Calculated properties

## B₃ON₂F (space group P2₁/c, No. 14)
r2SCAN+rVV10 results
formation energy: -2.0 eV per atom

## KTi5TaSi10As2 (space group Imm2)
r²SCAN results
formation energy: -0.6 eV per atom

## WSi₂P₄ (space group R3m, No. 160)
r²SCAN results
formation energy: -0.3 eV per atom

## NaInTe2 (space group I4/mcm)
r2SCAN+rVV10 results
formation energy: -0.7 eV per atom

## nickel palladium indium nitride Ni₁₀Pd₅In₅N₃ (space group P4/mmm, No. 123)
r²SCAN results
formation energy: -0.2 eV per atom

## CsSn15Te15I (space group P1)
r2SCAN+rVV10 results
formation energy: -0.3 eV per atom

## intermetallic ErPt₃Ga₂ (space group P6₃/mmc, No. 194)
r²SCAN results
formation energy: -1.0 eV per atom

## gallium tin iridium oxide Ga₁₅Sn₈IrO₄₀ (space group Pm, No. 6)
r2SCANh results
formation energy: -1.9 eV per atom

## BaSr₈CaSi₄Se₈ (space group P2₁/m, No. 11)
r²SCAN results
formation energy: -1.8 eV per atom

## intermetallic Co₄Ni₃Pt₈ (space group I4/mmm, No. 139)
GGA-PBEsol results
formation energy: -0.1 eV per atom

## intermetallic HfCd (space group P3̄m1, No. 164)
r²SCAN results
formation energy: 0.0 eV per atom

## LiBC (space group P6̄m2, No. 187)
r²SCAN results
formation energy: -0.4 eV per atom

## Ba₂AgO(PO₄) (space group Pbcm, No. 57)
r²SCAN results
formation energy: -2.6 eV per atom

## LiInSiTeSe₃ (space group P1, No. 1)
r2SCAN+rVV10 results
formation energy: -0.7 eV per atom

## intermetallic LaTi₃Bi₄ (space group Fmmm, No. 69)
r2SCAN+rVV10 results
formation energy: -0.6 eV per atom

## scandium nickel carbide ScNiC₂ (space group P4/nmm, No. 129)
r²SCAN results
formation energy: -0.4 eV per atom

## KSr₁₆Bi₇Sc₇IO₄₈ (space group P1̄, No. 2)
HSE results
formation energy: -2.4 eV per atom

## Ta₄SbS (space group P4mm, No. 99)
r²SCAN results
formation energy: -0.4 eV per atom

## tantalum mercury carbide Ta₇Hg₂C₆ (space group P3̄m1, No. 164), no spin
r²SCAN results
formation energy: -0.5 eV per atom

## iron aluminum nitride FeAlN (space group P4/nmm, No. 129)
r²SCAN results
formation energy: -0.7 eV per atom

## Zr₁₂Sn₂TcSiO₃₂ (space group C2, No. 5)
r²SCAN results
formation energy: -3.3 eV per atom

## tantalum vanadium sulfide TaV₁₃S₂₆ (space group P3̄, No. 147)
r²SCAN results
formation energy: -1.1 eV per atom

## Ag3GeTe4 (space group I-42m)
r2SCAN+rVV10 results
formation energy: 0.0 eV per atom

## Na₂Ge₂O₅ (space group P2₁/c, No. 14)
r²SCAN results
formation energy: -1.9 eV per atom